Calculated properties

We ran r2SCAN on ZnTi$_{2}$O$_{4}$F$_{2}$ (C2) and found that its net spin moment is 0.0 μ_B/atom.

We ran r2SCAN on a Ta$_{17}$SbN$_{30}$(3 0 2) slab (Amm2) and found that its surface energy γ is 1.3 J/m².

When Co$_{7}$RhAs$_{16}$O$_{48}$ (C2/m) is calculated with r2SCAN+U, the density ρ is 5.74 g cm⁻³ and the E$_{hull}$ (compound itself excluded from the hull) is 9 meV atom⁻¹.

We ran r2SCAN on CuMg$_{13}$HfTaMo$_{4}$N$_{20}$ (P2$_{1}$) and found that its density ρ is 4.53 g cm⁻³, its E$_{hull}$ (compound itself excluded from the hull) is 64 meV atom⁻¹ and its E$_{coh}$ is 4.98 eV per atom.

When Rb2PbBr4 (Pbam) is calculated with r2SCAN+rVV10, the density ρ is 4.36 g cm⁻³, the E$_{hull}$ (compound itself excluded from the hull) is 11 meV atom⁻¹ and the E$_{coh}$ is 3.13 eV per atom.

We ran r2SCAN+U on CrTa16Mo7O48 (P1) and found that its calculated band gap E$_{g}$ is 0.5 eV.

We ran r2SCAN on a HoGa$_{3}$(2 1 1) slab (Pm-3m) (remark: on (211), next to Ga and Ho) and found that its r2SCAN activation energy for H$_{2}$ dissociation from the gas phase is 0.53 eV, its dissociation barrier of adsorbed H$_{2}$ (r2SCAN) is 0.79 eV, its r2SCAN transition-state energy for H$_{2}$ dissociation is 0.53 eV and its E$_{ads}$(dissociated H$_{2}$, adjacent fragments, r2SCAN) is -0.02 eV.

We ran r2SCAN with spin-orbit coupling on CsBe2Al2SbTe4 (P-421m) and found that its VB-edge spin splitting Δ$_{v}$ from r2SCAN is 0.000 meV, its linear spin-splitting coefficient at the valence band maximum (r2SCAN) is 0.09 eV Å, its proportion of Rashba-type spin texture at the VB edge calculated with r²SCAN is 0.00 %, its conduction-band-edge spin splitting calculated with r²SCAN is 0.000 meV and its linear-in-k spin-splitting parameter of the conduction band edge from r²SCAN is 0.06 eV Å.